Within HSE06, rhombohedral TiCdBi2O6 [R3] is found to have an E_form of -1.72 eV/atom.

Rb2Cu2ZrS4 [C2/m] was studied in HSE06, where its E_form equals -1.23 eV/atom.

rhombohedral SmOCl [R-3m] (temperature: 300) was studied in Boltzmann equation in r²SCAN+rVV10, where its lattice thermal conductivity (κ_xx + κ_yy + κ_zz)/3 at room temperature (r2SCAN, BTE) equals 12.17 W/(m K), its smallest principal value of the lattice thermal conductivity tensor at room temperature from the Boltzmann transport equation with r²SCAN equals 1.38 W/(m K), its ratio of the largest to the smallest principal lattice thermal conductivity at room temperature in r2SCAN with van der Waals interactions equals 12.7, its r2SCAN+vdW average phonon linewidth-to-frequency ratio at room temperature equals 1.1 % and its fractional contribution of intermode tunnelling to κ_ph at room temperature from the phonon Boltzmann equation in r2SCAN equals 1 %.

Ca3Ga2N4 [C2/c] was studied in r²SCAN+rVV10, where its effective mass of electrons equals 0.29 m_e.

rhombohedral Cu3Cs3Sb2 [R-3m] was studied in r²SCAN+rVV10, where its volume equals 33.7 A^3/atom.

Within r2SCAN, BeAs [P21/m] is found to have a magnetic moment per atom of 0.00 μ_B/atom.

Within r2SCAN, FeIr3 [I4/mmm] is found to have a volume of 13.8 A^3/atom.

Within r²SCAN, from the optical spectrum, orthorhombic Sn2IrCa [Cmcm] is found to have a ħω_p (Drude) of 4.04 eV.

cubic ordered PbTe0.75Se0.25 [Pm-3m] was studied in HSE06, where its calculated min. direct gap equals 0.43 eV.

stannite HgCu2SiTe4 [I-42m] was studied in HSE06, where its calculated min. direct gap equals 0.88 eV.

tetragonal Ga3LiNa2I12 [I-4] was studied in a fit to the RPA's screening (on r²SCAN's bands), where its inverse screening radius equals 1.10 Å⁻¹.

Within isotropic Eliashberg theory in PBEsol, cubic Sr3Ra [Pm-3m] is found to have a superconducting T_c within the isotropic approximation to Eliashberg theory of 0.0 K.

Within HSE06, monoclinic InCdLiO3 [C2/c] is found to have a calculated VBM–CBM gap of 2.18 eV.

Within r²SCAN, averaged at 300 K, rhombohedral GaGeS [R-3m] is found to have an average hole effective mass of 0.40 m_e.

Within r2SCAN, tetragonal AlNa2Si [P4/nmm] is found to have a volume of 24.8 A^3/atom.

CsLi2PS4 [I-42m] was studied in r2SCAN, where its volume equals 24.3 A^3/atom.